Calculated properties

A substitutional K impurity at the Zn site in MgZnSe2 (P-4m2) (alloy with an ordered atomic arrangement) was studied in DFT-HSE06 (remark: a lower state may be missing; a charge may not be stable; not checked against measurements), where its zero-phonon line for electron capture in charge state 0 equals 2.45 eV, its relaxation energy E_rel (electron capture, initial charge 0) equals 0.39 eV, its average phonon energy for electron capture in charge state 0 equals 26 meV, its lower bound on the Huang–Rhys factor S for electron capture in charge state 0 equals 15.0, its classical ΔE_b for nonradiative electron capture at charge 0 equals 2.70 eV and its luminescence peak if a centre of charge 0 captures an electron radiatively equals 2.06 eV.
the reaction CH3OH* → CH2OH* + H* on Ru(0001) precovered with 3.1 Me-amd per nm² (1.59 nm² cell, Me-amd: N,N'-dimethylacetamidinate) was studied in rev-vdW-DF2 (remark: this method missed its lab check on clean surfaces' barriers), where its forward activation barrier from the adsorbed reactant equals 0.79 eV, its reverse barrier referenced to the products adsorbed separately equals 1.00 eV and its apparent activation barrier, referenced to the gas-phase reactant equals 0.49 eV.
Within RPBE//rev-vdW-DF2, adsorbed CHCHCHCHCCH2C on Ir(100) (remark: the same calculation in rev-vdW-DF2 missed its lab check) is found to have a formation energy (reference species: CH4(g), H2(g)) of 7.82 eV.
An O atom (neighbours Ga at 1.88 Å (which has 4 O), In at 2.12 Å (5 O), In at 2.24 Å (6 O), In at 2.65 Å (6 O)) in a-InGaZnO (In:Ga:Zn = 2:1:1) (defect-free, melt-quenched sample 6, broadened by 1 eV, energy scale aligned to the experimental peak of ZnO) was studied in LAK with a full core hole on r2SCAN geometries (remark: not checked against measurements; a learned potential made the glass), where its O K-edge XAS peak cross-section (1st of 4 peaks) equals 1.03 Mb, its X-ray absorption cross-section σ at the 2nd of 4 O K-edge peaks equals 0.91 Mb, its O K-edge absorption cross section at the 3rd of 4 peaks equals 0.34 Mb and its O K-edge absorption cross section at the 4th of 4 peaks equals 0.42 Mb.
Within DFT-PBEsol, sigma-5 (310)[001] symmetric tilt grain boundary in fcc Rh with Zr impurity (0.91 nm² per solute atom) (remark: only its sign in r2SCAN was checked against measurements) is found to have a Rice-Wang change in work of separation per solute atom, solute at its most stable site on either fracture surface (negative if embrittling) of 0.43 eV.
Within DD-RSH-CAM, a substitutional Pb impurity at the Mg site in rutile magnesium difluoride (remark: spin-orbit coupling matters here, and is left out; the host's gap may be too wide) is found to have an acceptor ionization energy (0/1-) of 12.33 eV, a trap depth E_c − E_t (0/1-) of 1.88 eV, a trap level E_t − E_v (1-/2-) of 13.11 eV and a trap depth E_c − E_t (1-/2-) of 1.11 eV.
A pair made of a substitutional S impurity at the C site and a substitutional Mg impurity at the Si site in 4H-carborundum (4H polytype, charge +1, spin 1/2, on the quasi-cubic site of C and the quasi-cubic site of Si, about C1 symmetry, nucleus: Si with 4 C at 1.85 to 1.89 Å, 1.85 Å from the atom with the most spin) was studied in DFT-HSE06 (remark: the isotropic part lacks core polarization), where its ²⁹Si A-tensor principal component of least magnitude equals 28.8 MHz, its ²⁹Si A-tensor principal component of second-largest magnitude equals 32.2 MHz and its largest-magnitude principal value of the ²⁹Si hyperfine tensor equals 33.4 MHz.
Within RPBE//r2SCAN+rVV10, the reaction Cl* + H* → HCl(g) (recombinative desorption) at neighbouring atoms of two dimers in one row (Ge-Cl and Ge-H) on otherwise H-covered germanium(001)-2×1, strained by −1.5% in-plane (A = 2.48 nm² per surface cell) (remark: r2SCAN+rVV10 missed its lab check on barriers; no saddle was found) is found to have a barrier height of 1.64 eV and an overall barrier height, largest energy difference between any state and a later, higher one, counting desorption of 1.91 eV.